Simulation summary

Within r2SCAN+rVV10, the reaction SnH4(g) → SnH3* + H* (dissociative adsorption; SnH3 goes to the Si adatom and H to the Si rest atom) at an adatom and the nearest rest atom (bare Si and bare Si) on clean adatom-covered Si(111)-(2×2) surface (1.54 nm² supercell) is found to have a d(Sn–Si) at the TS (bond formed) of 3.31 angstrom, a d(H–Si) at the TS (bond formed) of 2.30 angstrom, a R(Sn-H) in the transition-state geometry, bond broken of 1.78 angstrom and a lower bound on the imaginary frequency of the transition state of 35 cm^-1.